Compound & Case & Theory & Remark & Result \\
\hline
a-InGaZnO$_{4}$ at a low density of 5.53 g/cm³ & O atom (bonded to 1 In and 2 Ga; 1.73 Å from the defect) at interstitial H (charge -1; as a hydroxyl; nearest metals Ga at 2.6 Å, Ga at 2.7 Å, Zn at 2.8 Å, In at 2.9 Å and In at 3.0 Å) & DFT (r2SCAN) & such values missed their lab check; a learned potential made the glass; metals trap two of the electrons, and in HSE06 such forms are almost never as stable as charge +1; includes a lasting rearrangement of the glass & C_Q(¹⁷O) -4.43 MHz; asymmetry η$_{Q}$ of the quadrupole coupling tensor 0.41 \\
amorphous mixed oxide of indium, gallium and zinc in the atomic proportions 1:1:2 & O atom (bonded to 1 In, 1 Ga and 2 Zn; to 2 In and 2 Zn without the defect; 3.72 Å from the defect) at an O vacancy (charge +2; the missing O was bonded to 2 In and 2 Zn; nearest metals In at 2.0 Å, Zn at 2.4 Å, In at 2.5 Å, Zn at 3.2 Å and Zn at 3.3 Å) & DFT (r2SCAN) & such values missed their lab check; a learned potential made the glass; includes a lasting rearrangement of the glass & C_Q(¹⁷O) 2.64 MHz; asymmetry η$_{Q}$ of the quadrupole coupling tensor 0.77 \\
amorphous mixed oxide of indium, gallium and zinc in the atomic proportions 1:3:6 & O atom (bonded to 2 In and 2 Zn at 1.99 to 2.28 Å), defect-free quenched configuration #2 & LAK on r2SCAN geometries & such values missed their lab check; a learned potential made the glass & C_Q(¹⁷O) 1.52 MHz \\
amorphous mixed oxide of indium, gallium and zinc in the atomic proportions 2:1:1 & O atom (bonded to 2 In, 1 Ga and 1 Zn; 3.58 Å from the defect) at interstitial H (charge +1; as a hydroxyl; nearest metals In at 2.6 Å, In at 2.8 Å, In at 2.8 Å, In at 3.0 Å and Ga at 3.1 Å) & HSE06 on r2SCAN geometries & such values missed their lab check; a learned potential made the glass & C_Q(¹⁷O) 5.07 MHz \\